According to HSE12s, the (100) surface plane of ScRuNiSi$_{2}$ (I-4m2) (film thickness 5.8 Å) has a WF of 4.5 eV.
According to DFT-PBEsol, the (11-20) surface plane of V$_{3}$AgS$_{6}$ (R-3) (film thickness 5.5 Å) has a WF of 5.4 eV.
At the DFT (r2SCAN) level, the (0001) surface plane of TaSn$_{2}$ (P6$_{2}$22) (film thickness 4.9 Å) shows a WF of 4.2 eV.
At the vdW-DF2 level, the (100) surface plane of CaIrP (I4$_{1}$md) (film thickness 8.3 Å) shows a WF of 3.7 eV.
According to hybrid DFT (HSE06), a (10-10) thin film of Sr$_{3}$PdSn$_{3}$Bi$_{2}$ (thickness: approx. 14 Å, indexing: ordered cell, substitution: Ca for outermost Sr) (remark: doubtful) has a WF of 3.4 eV.
At the vdW-DF3-opt2 level, the (110) surface of SrCa2Al (P4/mmm) (8.0 Å film) shows a WF of 3.1 eV.
At the r2SCAN+SOC level, the (100) surface plane of HfZrTi$_{2}$As$_{2}$ (I4mm) (film thickness 7.5 Å) shows a WF of 3.8 eV.
At the r2SCAN+SOC level, the (0001) surface plane of Pt$_{3}$Ag$_{2}$ (R-3m) (film thickness 11.7 Å) shows a WF of 5.8 eV.
At the LAK level, the (100) surface plane of AuSnAs (C2) (film thickness 6.7 Å) shows a WF of 4.4 eV.
At the hybrid DFT (HSE06) level, a (010) thin film of indium monobismuthide (thickness: approx. 8 Å, indexing: ordered cell, substitution: Al for outermost In) shows a WF of 4.1 eV.
According to DFT (r2SCAN), the (11-20) surface plane of Co$_{4}$NiCu$_{2}$ (R-3m) (film thickness 6.2 Å) has a WF of 4.5 eV.
According to DFT (r2SCAN), the (010) surface plane of ZnAl$_{3}$ (C2/m) (film thickness 7.0 Å) has a WF of 4.1 eV.